Within mBEEF, Ti$_5$TaSb$_2$ in P$\bar{4}$m2 is found to have a density of states within about 0.2 eV of the Fermi level of 1.478 states/eV per atom.